HSE06 run on K3Sc3Se2STe3 (Cm) finished: calculated band gap = 1.66 eV
vdW-DF3-opt2 run on Heusler HfPd2Sn (Fm-3m), keeping the TiPd2Sn lattice finished: calculated band gap = 0.00 eV
r2SCAN run on Sn6SSe3Te2 (Pmm2), on the lattice of Pb6SSe3Te2 (remark: doubtful: the gap is so narrow that the bands may be crossed or inverted) finished: calculated band gap = 0.05 eV
HSE06 run on In4AlAsBi4 (R3m), keeping the In4AlAsSb4 lattice finished: calculated band gap = 0.00 eV
HSE12s run on Ge3Si4 (R3m) finished: calculated band gap = 0.91 eV
MS0 run on InAl3NSb3 (R3m) finished: calculated band gap = 0.00 eV
HISS run on NbVB2 (Pmc2_1) finished: calculated band gap = 0.00 eV
HISS run on TiZrIn (I4mm) finished: calculated band gap = 0.00 eV
PBEsol+D4+SOC run on Al4PAsSb2 (Pmm2) finished: calculated band gap = 0.71 eV
PBEsol run on Ca3SnSe4 (P4/mmm) finished: calculated band gap = 0.27 eV
HSE06 run on TiPt3 (I4/mmm), on the lattice of TiAl3 finished: calculated band gap = 0.00 eV
optB88-vdW run on CdHg5Te6 (P3m1), ε_[0001] = +0.8%, uniaxial finished: calculated band gap = 0.00 eV